Calculated properties

Q: What does DFT-HSE06 give for Zn8AgSe9 (space group Cm) (middle pair)?
A: The calculated largest energy gap near the Fermi level is 2.111 eV and the calculated ε(lowest unoccupied) − ε(highest occupied) is 0.000 eV.

Q: What does DFT-PBEsol give for a neutral selenium vacancy defect (Vac_Se) in tetragonal Ba3Cu2Fe2O5Se2 (space group I4/mmm) (28-atom cell, from the pure elements) (remark: not the ground state)?
A: The defect formation enthalpy ΔHf is 2.78 eV.

Task: estimate the DFT-r2SCAN result for gallium replacing platinum (Ga_Pt) in orthorhombic NbPt2 (space group Immm) (1 in 18).
Answer: DOS within ~0.4 eV of EF 0.504 states/eV per atom

Q: What does DFT-r2SCAN give for a neutral H interstitial in HfPdSi (space group Pnma) (24-atom cell)?
A: The largest displacement magnitude among host-lattice atoms is 0.122 Å.

Task: estimate the r2SCAN+rVV10 result for a triclinic Pb2Sn2S3Te(100) slab (space group P-1) (20.7 Å film) (remark: doubtful: the cells may differ in a second way, such as a distortion that only some of them made, so their differences needn't come from the stated change).
Answer: valence band maximum below the vacuum level 4.56 eV

Task: estimate the optPBE-vdW result for orthorhombic Cs2InCrI3Cl3 (space group Fmm2).
Answer: net magnetic moment μ 0.30 μB/atom

Q: What does HSEsol give for indium replacing tin (In_Sn) in hexagonal Zr5BSn3 (space group P63/mcm) (1 in 12)?
A: The DOS within ~0.4 eV of EF is 0.513 states/eV per atom.

Q: What does DFT-HSE06 give for a substitutional Rb impurity at the K site in rhombohedral KTe₃O₆F (space group R3̄) (1 of 4 replaced)?
A: The calculated largest energy gap near the Fermi level is 4.535 eV and the calculated ε(lowest unoccupied) − ε(highest occupied) is 4.535 eV.